Computed values

Task: estimate the DFT (PBEsol) result for the band of the antisymmetric Hf-O stretch of O bonded to C and Hf (mixed with the O-C stretch of CH3 bonded to O; one mode per cell) at the reacting site before the step O-H* + O-Hf(OMe)3* → (O)2Hf(OMe)2* + MeOH (earlier: Hf(OMe)4 monomer binds at O-H and loses OMe as MeOH) on amorphous SiO2 with 4.1 OH per nm² (1.5 nm² cell) (remark: one small patch, and a learned potential made the glass).
Answer: mean length of the stretching bonds 1.911 Å

Task: estimate the r2SCAN+rVV10 result for the band of the symmetric Si-Cl stretch of Cl bonded to Si (one mode per cell) at the reacting site after the step SiCl2(g) → SiCl2* (at neighbouring atoms of two dimers in one row (bare Ge and bare Ge)) on adsorbate-free Si(001)-(2x1) (cell area 2.4 nm²) (remark: the product may have lower forms).
Answer: mean length of the stretching bonds 2.064 Å and Cartesian force constant between the bond's two atoms (along the bond) 13.6 eV/Å²

Task: estimate the DFT (PBEsol) result for the band of the Si-N stretch of NH2 bonded to Hf and Si (one mode per cell) at the reacting site after the step N-H* + Hf(NMe2)4 → N-Hf(NMe2)3* + HNMe2 on β-Si3N4(0001) surface terminated with 6.0 NH2 and 6.0 NH per nm² (cell area 1.5 nm²) (remark: the product may have lower forms).
Answer: mean length of the stretching bonds 1.766 Å